Fd-3m YIr2(100) on Fd-3m Si(100) by r²SCAN+rVV10 -> shortest distance across 2.30 Å, interface dipole -0.86 eV
Fm-3m Co2FeSi(110)/Fd-3m CoAl2O4(110) interface by r²SCAN+rVV10 -> shortest distance across 1.86 Å, interface dipole -0.09 eV
I4/mmm Pa(110)/F-43m CdSe(111)A interface by r²SCAN+rVV10 -> shortest distance across 2.82 Å, interface dipole -0.61 eV
P-3m1 Co2AlSi2(0001)/R-3m KBiS2(11-20) interface by r²SCAN+rVV10 -> shortest distance across 2.18 Å, interface dipole 1.31 eV
P6/mmm ScB2(0001)/P6_3mc CdSe(10-10) interface by r²SCAN+rVV10 -> shortest distance across 2.70 Å, interface dipole -0.33 eV
I4/mcm Mo5Ge3(110)/Pnma Sn2S3(001) interface by r²SCAN+rVV10 -> shortest distance across 2.35 Å, interface dipole -0.54 eV
I4/mmm Gd2BiO2(001)/Fd-3m CoAl2O4(100) interface by r²SCAN+rVV10 -> shortest distance across 2.24 Å, interface dipole -1.93 eV
P2_13 RhSi(100)/I23 Bi12GeO20(100) interface by r²SCAN+rVV10 -> shortest distance across 1.68 Å, interface dipole 0.18 eV
R-3m Y2C(10-14)/Fd-3m La2Hf2O7(110) interface by r²SCAN+rVV10 -> shortest distance across 2.17 Å, interface dipole 0.60 eV
I4/mmm In(101) on P63/mmc MoS2(0001) by r²SCAN+rVV10 -> shortest distance across 3.01 Å, interface dipole -0.75 eV
Pm-3m NbIr3(110)/Pm-3m LaAlO3(110) interface by r²SCAN+rVV10 -> shortest distance across 1.95 Å, interface dipole 0.22 eV
Fm-3m PtSn2(110) on Fm-3m PbSe(100) by r²SCAN+rVV10 -> shortest distance across 2.92 Å, interface dipole 0.11 eV
R-3m Sb(0001)/F-43m GaP(110) interface by r²SCAN+rVV10 -> shortest distance across 2.85 Å, interface dipole -0.35 eV
P6_3/mmc Hf(0001)/P4/nmm WO3(001) interface by r²SCAN+rVV10 -> shortest distance across 1.99 Å, interface dipole -1.27 eV
Immm Nb3B4(001)/Fd-3m Ca2Ta2O7(100) interface by r²SCAN+rVV10 -> shortest distance across 1.98 Å, interface dipole -1.07 eV
I4/m Ti5Se4(110)/Pnma BaCu2Se2(100) interface by r²SCAN+rVV10 -> shortest distance across 2.42 Å, interface dipole -1.08 eV
P63mc ZnO(10-10) on I-42d SiO2(110) by r²SCAN+rVV10 -> shortest distance across 1.64 Å
Fm-3m Fe3Al(111)/P-3m1 PtTe2(0001) interface by r²SCAN+rVV10 -> shortest distance across 2.59 Å
P6_3/mmc Ru(0001)/P6_3/m Si3N4(10-10) interface by r²SCAN+rVV10 -> shortest distance across 2.10 Å, interface dipole -0.25 eV
Pmmn Ag3Sn(001)/P4_2/mnm NiF2(100) interface by r²SCAN+rVV10 -> shortest distance across 2.48 Å, interface dipole -0.81 eV
P63/mmc Mg(0001) on C2/c CaAl4O7(11-1) by r²SCAN+rVV10 -> shortest distance across 1.97 Å
Cmcm TiSi2(001)/P4_2/mbc PdSe(100) interface by r²SCAN+rVV10 -> shortest distance across 2.30 Å, interface dipole -0.70 eV
Fm-3m LaSe(100) on Pbca HfO2(001) by r²SCAN+rVV10 -> shortest distance across 2.27 Å, interface dipole -1.65 eV
Fd-3m LaRu2(111) on P-4m2 HgCdTe2(001) [zincblende (100)] by r²SCAN+rVV10 -> shortest distance across 2.63 Å, interface dipole -1.40 eV